* decomposition of surface-bound SiH$_2$F$_2$ to surface-bound SiH$_2$F and fluorine adatom on Pt(111): RPBE//rev-vdW-DF2 (remark: it probably has a faster way to split; only an estimate, as no saddle converged; a reactant or product has no intact minimum) apparent activation barrier, referenced to the gas-phase reactant 1.27 eV
* dissociation of adsorbed RhCl(CO)$_2$ into adsorbed Rh(CO)$_2$ and Cl on Al-precovered Rh(111) (11.9 Al atoms per nm²), slab cell with a surface area of 1.01 nm²: rev-vdW-DF2 (remark: this method missed its lab check on clean surfaces' barriers; the search may have missed a lower arrangement of the layer) apparent activation barrier, referenced to the gas-phase reactant -4.07 eV, difference in gas-referenced transition-state energy between the covered and clean surfaces (covered − clean) -0.73 eV